Computed values

PtGaSi in No. 216, neutral gallium monovacancy (VGa), 48-atom cell by DFT-r2SCAN → average outward relaxation of the first-neighbor shell around the defect -0.103 Å, maximum change in position of a host atom 0.103 Å
AgCdInSe3 in No. 8, (010) face, 6.4 Å film by DFT-PBEsol → surface energy σ 0.4 J m⁻²
Ir2Rh7 in P-31m by DFT-r2SCAN → formation energy 0.0 eV per atom
HfCu4Zn4 in I4/mmm, (100) surface, 4.2 Å film by vdW-DF2 (remark: doubtful) → electronic DOS in a window of about ±0.2 eV centered on the Fermi energy 0.400 states/eV per atom
La5Ir2O12 in C2/m by DFT-r2SCAN → lattice constant a 12.88 Å, unit-cell parameter b 6.213 Å, cell length c 7.654 Å
Ag2Cu7 in C2/m, (100) surface, 20.8 Å film by DFT-r2SCAN → average nearest-neighbor distance ⟨d_NN⟩ 2.521 Å, distance between the top and bottom atomic planes of the slab 18.95 Å, shortest interatomic distance d_min 2.444 Å
Ba3CrN3 in No. 176, (0001) face, 8.1 Å film by WC → electronic DOS in a window of about ±0.2 eV centered on the Fermi energy 0.395 states/eV per atom
Cu2ZnSiO4 in No. 12, (010) face, 4.2 Å film by r2SCAN+rVV10 → ionisation energy 4.9 eV